Ca3 S4 Sr1 (P4/mmm) (+0.75% uniaxial strain along [110]) was studied in vdW-DF2, where its frequency of the lowest Γ-point optical mode (negative values denote imaginary frequencies) equals 70.60 cm^-1.